Calculated properties

According to B2GP-PLYP-D3(BJ)//ωB97X-D3(BJ), the gas-phase dissociative electron attachment e⁻ + GeH2Br → GeHBr + H⁻ (remark: not checked against measurements) has a thermochemical threshold energy at 0 K of 1.36 eV.

According to optB88-vdW//rev-vdW-DF2, the surface step MoO(acac)* → MoO* + acac* on the Mo(321) surface (acac: acetylacetonate) (remark: the same calculation in rev-vdW-DF2 missed its lab check; the barrier may be far too high, as the path may not begin at the reactant's lowest pose; no saddle, as the path falls straight to the products) has an energy of the proposed path's top above the adsorbed reactant of 1.30 eV.

According to r²SCAN+rVV10, O-deficient, Ni-doped monoclinic HfO2 (P21/c), 6.25% of cation sites holding Ni and 3.12% of O sites empty for charge neutrality (0 GPa, Hf30Ni2O62 quasirandom supercell, single configuration) has a mean Bader charge of Ni of 1.30 e, a mean Bader charge of Hf of 2.72 e and a mean Bader charge of O of -1.36 e.

According to CCSD(T)//ωB97X-D3(BJ), the gas-phase dissociative electron attachment e⁻ + Cu(OMe) → Cu + OCH3⁻ (remark: not checked against measurements) has a thermochemical threshold energy at 0 K of 1.12 eV.

According to scalar-relativistic CCSD(T), an isolated neutral V–Pt atom pair (lowest potential curve found, separated-atom asymptote set to zero) (remark: not checked against measurements; lacks spin-orbit coupling, which matters here) has an interaction energy (1.6 Å apart) of 2.732 eV.

According to r2SCAN, interstitial F in InGaZnO4 in P2/m (with its cations ordered, in its lowest form at each charge) (remark: the same atoms are lower as another defect; the supercell may bias an open shell's anisotropy; not checked against measurements) has a lowest principal value of the elastic dipole (positive if it expands the crystal) (charge +1, Fermi level at the valence band top) of 8.0 eV, a middle principal value of the elastic dipole (positive if it expands the crystal) (charge +1, Fermi level at the valence band top) of 13.3 eV and a highest principal value of the elastic dipole (positive if it expands the crystal) (charge +1, Fermi level at the valence band top) of 14.1 eV.

At the RPBE//rev-vdW-DF2 level, the Langmuir–Hinshelwood step cyclo[CCHCHCHCHCH](a) + O(a) → cyclo[CCCHCHCHCH](a) + OH(a) over Ir(111) shows an activation barrier from the separately adsorbed reactants of 1.52 eV.

At the RPBE-D3//r²SCAN+rVV10 level, SiCl4 on GaN(10-10) with OH on all top Ga sites and H on all top N sites, one per site (associative (non-dissociative) adsorption at 1.01 nm⁻²) (remark: not checked against measurements; at best metastable, as a reacted form is lower in r2SCAN+rVV10) shows an adsorption energy (negative if bound) of -0.34 eV.

According to r2SCAN, C_{Si}-Ge_{Si} in alpha-quartz silicon dioxide in P3221 (charge 0, C1 symmetry, local vibrational mode: the 4th highest of 5, in a phonon gap) has a share of the mode's kinetic energy (on an O 1.40 Å from the defect's C, the higher in share of 2 such) of 0.27, a share of the mode's kinetic energy (on the defect's C) of 0.20, a share of the mode's kinetic energy (on a nearby Si, the highest in share of 3 such) of 0.15, a share of the mode's kinetic energy (on an O 1.39 Å from the defect's C) of 0.12, a share of the mode's kinetic energy (on an O 1.38 Å from the defect's C) of 0.09 and a share of the mode's kinetic energy (on a nearby Si, the 2nd highest in share of 3 such) of 0.06.

According to RPBE, LuIr3B2 in P6/mmm (remark: not checked against measurements; the phonons aren't converged; the lattice has imaginary phonons at 295 K in one or more functionals) has an electron-phonon coupling constant λ of 1.15, a transport electron-phonon coupling constant λ_tr (along a) of 1.24, a transport electron-phonon coupling constant λ_tr (along c) of 1.30 and a logarithmic average phonon energy ω_log of 7.85 meV.

At the HSE06 on r²SCAN+rVV10 geometries level, a substrate-free ZrO2 film with a thickness of 8 cation layers, cut parallel to the (110) plane of the polar Pca21 crystal (clean slab at -1.5% equibiaxial strain, polar axis along [001]) (remark: not checked against measurements; the k-mesh can miss a band edge) shows an electron affinity (from the bulk band edge, mean of both faces) of 1.21 eV.

At the B2GP-PLYP-D3(BJ)//ωB97X-D3(BJ) level, the gas-phase dissociation B(allyl)Cl2 → BCl2 + allyl (remark: not checked against measurements) shows a bond dissociation energy at 0 K of 3.77 eV.

At the r2SCAN level, diffusion of interstitial F in nickel monoaluminide (NiAl) in Pm-3m (at the top of the highest barrier on the 3D diffusion pathway, 3 Al and 2 Ni neighboring F) shows a Bader charge of F of -1.00 e and a Bader volume of F of 8.8 Å³.

According to PBEsol ΔSCF on r²SCAN+rVV10 geometries, a C atom (bonded to 3 H and C; one of 4 alike) of intact adsorbed Zr(NEtMe)4 on (0001)-oriented α-Al2O3 with its surface hydroxylated to 15.3 bridging OH per nm² (adsorbate coverage of 0.73 per nm²) (remark: not checked against measurements) has a core-level C 1s binding-energy shift (relative to C bonded to 3 H and C in gaseous Zr(NEtMe)4) of -1.09 eV.

At the ωB97X-D3(BJ) level, an intermediate of the gas-phase ligand exchange Rh(acac)3 + BH3 → RhH(acac)2 + BH2OC(CH3)(CHC(CH3)(O)) (singlet, with both the old and the new bonds; acac: acetylacetonate) shows a Rh-O distance (bond that the reaction breaks) of 2.02 Å, a Rh-O Mayer bond order (bond that the reaction breaks) of 0.46, a B-H distance (bond that the reaction breaks) of 1.33 Å, a B-H Mayer bond order (bond that the reaction breaks) of 0.50, a Rh-H distance (bond that the reaction forms) of 1.62 Å and a Rh-H Mayer bond order (bond that the reaction forms) of 0.49.

At the unimolecular rate theory on r²SCAN-D4//PBE0-D3(BJ) level, gaseous Rh(EtCp)(chd) (10 Pa in 100 Pa of N2, chd: 1,3-cyclohexadiene) (remark: the same calculation in ωB97M-V missed its lab check on main-group rates; faster routes may be missing; the fastest channel needs a change of spin, so may be far slower) shows a log10 of an upper bound on the total one-step unimolecular decomposition rate in s⁻¹ (100 °C) of -27.9, a log10 of an upper bound on the total one-step unimolecular decomposition rate in s⁻¹ (200 °C) of -17.5, a log10 of an upper bound on the total one-step unimolecular decomposition rate in s⁻¹ (300 °C) of -10.7, a log10 of an upper bound on the total one-step unimolecular decomposition rate in s⁻¹ (400 °C) of -6.0 and a temperature at which an upper bound on the total one-step unimolecular decomposition rate reaches 0.01 s⁻¹ of 515 °C.

At the B2GP-PLYP-D3(BJ)//ωB97X-D3(BJ) level, the gas-phase dissociative ionization e⁻ + MoHF5 → MoF5⁺ + H + 2 e⁻ (remark: not checked against measurements) shows a thermochemical threshold energy at 0 K of 11.06 eV.

According to r²SCAN+rVV10//rev-vdW-DF2, CHOH adsorbed on W(110) (remark: the same calculation in rev-vdW-DF2 missed its lab check; some starts fell apart, so it may be short-lived) has a formation energy (against CH4(g), H2O(g) and H2(g)) of 0.79 eV.

At the rev-vdW-DF2 level, CH2NH on Al/Co-terminated CoAl(110) (remark: this method missed its lab check) shows an adsorption energy (negative if bound) of -2.01 eV and a formation energy (against CH4(g), NH3(g) and H2(g)) of 0.40 eV.

According to rev-vdW-DF2, the reaction RuO(PhEt)* → RuO* + PhEt* on Ru(10-11) (PhEt: ethylbenzene) (remark: this method puts whole depositions too far uphill) has a reaction energy (each species adsorbed separately) of -0.31 eV.

At the HSE06//r²SCAN+rVV10 level, HCl-dosed m-HfO2(-111), initially clean, at an uptake of 1.5 HCl nm⁻² (simulation cell with a 1.31 nm² cross-section parallel to the surface) shows a highest occupied level of the slab (relative to vacuum) of -7.61 eV and a lowest unoccupied level of the slab (relative to vacuum) of -2.01 eV.

At the PBEsol level, Pca2₁ Hf0.5Zr0.5O2 with 6.25% C on the cation sites (0 GPa, Hf15Zr15C2O64 quasirandom supercell, single configuration) (remark: not checked against measurements) shows a lattice constant a of 5.238 Å, a lattice constant b of 5.045 Å and a lattice constant c of 5.057 Å.

According to DLPNO-CCSD(T)/CBS//B3LYP-D4 plus ωB97M-V/SMD solvation, the aqueous reaction CH3COOH + Sn(OH)2(CH3)(OSn(OH)2(CH3)) → Sn(OH)2(CH3)(OC(O)(CH3)) + Sn(OH)3(CH3) (undissociated molecules at 1 mol/L in pure water, no explicit solvent) (remark: checked against only a few measurements) has a Gibbs energy of reaction at 25 °C of -10.4 kJ/mol.

At the r²SCAN+rVV10 level, an adatom of F on free-standing monolayer GeS (puckered) shows a most stable charge with Fermi level in mid gap of -1 e.

According to optB88-vdW//rev-vdW-DF2, atomic H adsorbed on Rh(111) precovered with 15.9 Si per nm² (1.57 nm² cell) (remark: the same calculation in rev-vdW-DF2 missed its lab check on clean surfaces; the clean surface's cell may differ in width) has a change in adsorption energy from the clean surface (positive if weaker) of 0.44 eV.

According to HSE06 on r²SCAN geometries, an O atom (bonded to 1 In, 1 Ga and 3 Zn; 3.37 Å from the defect) at an O vacancy (charge 0; the missing O was bonded to 1 In and 2 Ga; nearest metals Ga at 1.2 Å, In at 1.9 Å, Ga at 2.1 Å, Ga at 3.3 Å and Zn at 3.4 Å) in amorphous phase of In-Ga-Zn-O with 2:1:2 cation stoichiometry (remark: such values missed their lab check; a learned potential made the glass; it may ionize in a larger cell) has a quadrupole coupling C_Q of ¹⁷O of -1.19 MHz.

At the HSE06 level, a Ru_{Ti} center in rutile (titania) (remark: a charge may not be stable) shows a highest stable charge of 4 e.

According to r²SCAN on HSE06 geometries, a Fe_{Si} center in diamond cubic silicon (charge 0, spin 2, about Cs symmetry, nucleus: Si with 4 Si at 2.34 to 2.36 Å, 3.87 Å from the atom with the most spin, mean of 2 alike) has a net spin on the atom (in its Voronoi cell) of 0.026 electrons.

At the LC-ωPBE-D3(BJ)/SMD//B3LYP-D4 with no outer waters level, the aqueous conversion of [MoO2(C4H5O6)(OH)(H2O)] (distorted octahedral, singlet, ligand bound by 1 alcohol OH and 1 carboxyl O, protonated at alcohol O, carboxyl O and coordinated alcohol O) to [MoO2(C4H5O6)(OH)(H2O)] (octahedral, singlet, ligand bound by 1 alcohol O and 1 carboxyl O, protonated at alcohol O and carboxyl O ×2) (ligand, in any protonation state: L-tartrate) (remark: not checked against measurements) shows a standard Gibbs energy change at 25 °C of 15.7 kJ/mol.

According to LAK on r²SCAN geometries, a Ga atom (neighbours O at 1.90, 1.90, 1.90 and 1.99 Å; nearest metal Zn at 2.85 Å; 1.7 Å from the defect) with the most spin in its sphere at an O vacancy (charge +1; the missing O was bonded to 2 Ga and 1 Zn; nearest metals Zn at 1.6 Å, Ga at 1.7 Å, Ga at 3.1 Å, Ga at 3.3 Å and Ga at 3.3 Å) in amorphous Ga-Zn oxide (Ga:Zn = 2:1) (remark: a learned potential made the glass; this form is never the stable one in HSE06) has a net s spin on the atom (in its PAW sphere) of 0.067 electrons, a net p spin on the atom (in its PAW sphere) of 0.069 electrons and a net d spin on the atom (in its PAW sphere) of 0.015 electrons.

At the rev-vdW-DF2 level, the elementary step Ta(NH3)Br5* → Ta(NH2)Br5* + H* on the N-terminated (10-11) surface of ε-phase TaN (remark: this method missed its lab check) shows an activation barrier from the adsorbed reactant of 0.34 eV.

At the LAK on r²SCAN geometries level, an O atom (bonded to 4 In; 3.28 Å from the defect) at an O vacancy holding one H (charge +1; as H on metal; the missing O was bonded to 3 In; nearest metals In at 1.6 Å, In at 2.2 Å, In at 2.4 Å, In at 3.1 Å and In at 3.8 Å) in amorphous In2O3 (remark: such values missed their lab check; a learned potential made the glass; includes a lasting rearrangement of the glass) shows a quadrupole coupling C_Q of ¹⁷O of -2.36 MHz.